First-principles data

According to r2SCAN ΔSCF, a pair made of substitutional Y on the Hf site and the Cu interstitial in baddeleyite-type hafnium(IV) oxide (charge +2, atom: Y with 7 O at 2.16 to 2.34 Å, part of the defect) (remark: such values missed their lab check, which had only other elements) has an Y 3d core-level shift with respect to Y_Hf in the -1 charge state of 0.87 eV, an Y 3d initial-state CLS vs. Y_Hf (q = -1) of 0.87 eV and a core-hole screening contribution to the Y 3d binding-energy shift with respect to substitutional Y_Hf with charge -1 of 0.00 eV.